{"formula": "Cr1 Mn1 Ta1", "sg": "Imma", "xc": "DFT (PBEsol)", "theoretical band gap [eV]": 0.00}
{"formula": "Au4 S1 Se1 Te2", "sg": "Cm", "xc": "PET-MAD-S 1.6 (machine-learned potential)", "polycrystalline shear wave velocity [km s⁻¹]": 0.891, "Debye characteristic temperature from elastic data [K]": 101.1}
{"formula": "Cu2TiCl6", "sg": "R3", "xc": "r2SCAN+D3(BJ)", "formation enthalpy [eV atom⁻¹]": -1.30}
{"formula": "aluminum monoselenide", "sg": "R-3m", "xc": "PBEsol0", "theoretical minimum direct band gap [eV]": 3.523}
{"formula": "Bi1 O8 Sb3", "sg": "C2", "case": "+3% (001) biaxial strain, out-of-plane dimension fixed", "xc": "hybrid DFT (HSE06)", "theoretical minimum direct band gap [eV]": 3.532}
{"formula": "Sc2CH2", "sg": "P-3m1", "case": "biaxial ε∥ = +1%, (0001) plane", "xc": "WC", "cell volume per atom [Å3/atom]": 10.6}
{"formula": "Fe1 O1 Sc3", "sg": "Pm-3m", "case": "-1.5% (111) biaxial strain, out-of-plane dimension fixed", "xc": "SOGGA11", "electronic density of states near the Fermi level (within about 0.2 eV) [states/eV per atom]": 1.170, "spin polarisation of the electronic states near the Fermi level [%]": 19.66, "maximum local spin moment [Bohr magnetons]": 2.045, "elastic strain energy [meV per atom]": 6.582, "average of the two in-plane principal stresses (tension taken as positive) [GPa]": -3.518}
{"formula": "Ag1 Ga2 Li1 Te4", "sg": "I-42m", "xc": "BEEF-vdW", "B0 [GPa]": 32}
{"formula": "Sc1 Ti2 Zn6", "sg": "P6/mmm", "xc": "LAK", "theoretical band gap [eV]": 0.00}
{"formula": "At2 H1 Sc1", "sg": "P63/mmc", "xc": "PET-MAD-S 1.6+D3(BJ) (machine-learned potential)", "B0 [GPa]": 32}
{"formula": "C1 Ca1 F1 Li1 O3", "sg": "P-6m2", "xc": "hybrid DFT (HSE06)", "cell volume per atom [Å3/atom]": 13.1}
{"formula": "Ba1 Ca1 Ge4 Ni2 Ru2", "sg": "C222", "xc": "hybrid DFT (HSE06)", "theoretical band gap [eV]": 0.00}